a parallel bilayer of GaSe-type AlS on GaS sliding from AbbA BccB to AbbA CaaC stacking (sites lettered from the bottom, anions in capitals, strained to a common lattice) was studied in LDA (remark: not checked against measurements), where its peak interlayer shear stress (out of AbbA CaaC stacking) equals 289 MPa.
an antiparallel CdCl<sub>2</sub>-on-SnSe<sub>2</sub> bilayer along the AbC AcB → AbC BaC sliding path (sites lettered from the bottom, anions in capitals, strained to a common lattice) was studied in LDA (remark: not checked against measurements), where its peak interlayer shear stress (out of AbC AcB stacking) equals 256 MPa.
a parallel bilayer of MoSi2N4 sliding from AbBcBbA BcCaCcB to AbBcBbA CaAbAaC stacking (sites lettered from the bottom, anions in capitals) was studied in rev-vdW-DF2 (remark: not checked against measurements), where its peak interlayer shear stress equals 465 MPa.